Computed values

Within DFT (r2SCAN), Co$_9$MoV$_2$ (R3m) is found to have a V 3d PDOS at E$_F$ (states/eV/V atom) of 0.21, a Mo 4d PDOS at E$_F$ (states/eV/Mo atom) of 0.21 and a Co 3d PDOS at E$_F$ (states/eV/Co atom) of 0.71. Ag$_2$CsNaPo$_2$ (P-3m1) was studied in r2SCAN+rVV10 shifted to the HSE06 gap, where its theoretical energy difference ΔE (absorption onset minus band gap) equals 0.03 eV, its direct optical absorption onset E$_{onset}$ at 10 μm⁻¹ equals 1.66 eV, its absorption coefficient at 589 nm from direct transitions equals 16 per μm and its η$_{max}$ of an ideal 0.5 μm thick solar cell (direct transitions only) equals 19.7 %. Within DFT (r2SCAN), BaAuGa2Ge (P4mm) is found to have a Ba 5d PDOS at E$_F$ (states/eV/Ba atom) of 0.35, an Au 5d PDOS at E$_F$ (states/eV/Au atom) of 0.098, a Ga 4s PDOS at E$_F$ (states/eV/Ga atom) of 0.048, a Ga 4p PDOS at E$_F$ (states/eV/Ga atom) of 0.35, a Ge 4s PDOS at E$_F$ (states/eV/Ge atom) of 0.054 and a Ge 4p PDOS at E$_F$ (states/eV/Ge atom) of 0.37. FeGa$_6$La$_2$ (Fm-3m) was studied in DFT (r2SCAN), where its logarithmic derivative of the magnetic moment with respect to volume equals 0.75 and its bulk modulus equals 76.4 GPa. Within DFT (r2SCAN), C$_4$Ca$_2$LaRu (C2/m) is found to have an absorptive part ε$_2$ of the interband dielectric function averaged from 800 to 2500 nm of 12. FeC$_4$PH$_{12}$Br$_4$ (F-43m) was studied in r2SCAN+rVV10, where its first-neighbor distance r(C–H) equals 1.09 Å, its first-neighbor distance r(C–P) equals 1.79 Å and its first-neighbor distance r(Fe–Br) equals 2.34 Å. Within DFT (r2SCAN), rutile NbO2 (P42/mnm) is found to have an avg. Bader vol. (Nb) of 10.1 Å³. Within DFT (r2SCAN), Ni$_2$P$_2$SrY (P-3m1) is found to have a first-neighbor distance r(Ni–P) of 2.25 Å, a first-neighbor distance r(Y–Ni) of 2.95 Å and a first-neighbor distance r(Sr–P) of 3.18 Å. AgBr$_5$CsNp (C2/c) was studied in r2SCAN+U, where its E_above_hull equals 39 meV per atom and its density ρ equals 4.56 g/cm3. Within DFT (r2SCAN), AsLaNZn (P6$_3$mc) is found to have a bare Drude plasma energy of 2.88 eV, a lowest bare plasma energy over all polarisations of 2.29 eV, a lowest plasmon energy of 13.85 eV, a fraction of incident sunlight absorbed by an opaque specimen of 61 %, a visible light transmission (VLT) through a 10 nm film of 77 % and a hyperbolic bandwidth of 0.22 eV. Within r2SCAN shifted to the HSE06 gap, NbIrCuGa (F-43m) is found to have a refractive index extrapolated to infinite wavelength of 4.87, an electronic dielectric constant of 23.7, a refractive index at 589 nm of 6.26, a direct optical absorption onset E$_{onset}$ at 1 μm⁻¹ of 1.60 eV, a theoretical energy difference ΔE (absorption onset minus band gap) of 0.82 eV and a direct optical absorption onset E$_{onset}$ at 10 μm⁻¹ of 1.63 eV. GeNi$_2$PSr (I4mm) was studied in DFT (r2SCAN), where its Re ε$_r$ at 633 nm wavelength equals -5.4 and its imaginary part of the relative permittivity at 633 nm equals 13. Within DFT (r2SCAN), Ti$_4$V$_3$ (P2$_1$/m) is found to have a Drude plasma energy ħΩ_p of 2.30 eV, a root mean square (RMS) electron velocity on the Fermi surface of 1.95 ×10⁵ m/s, a bulk resistivity × electron mean free path of 20.1 ×10⁻¹⁶ Ω m², a lowest free-carrier plasma energy of 2.10 eV, a plasma frequency along the direction where it is highest of 2.56 eV and a ρ × λ (best axis) of 17.9 ×10⁻¹⁶ Ω m². Ba$_5$O$_{13}$P$_3$ (P6$_3$/m) was studied in DFT (r2SCAN), where its average volume per atom equals 16.8 Å^3/atom. Within DFT (r2SCAN), Mg$_3$Rh$_4$Ta (Pmmm) is found to have a reflectivity at 450 nm of 51 %, a reflectivity at 550 nm of 54 %, a reflectivity at 633 nm of 55 % and a reflectivity at 650 nm of 55 %. PTeZr (Immm) was studied in DFT (r2SCAN), where its reflection dip wavelength λ$_{dip}$ equals 540 nm and its reflectivity at the dip equals 39 %.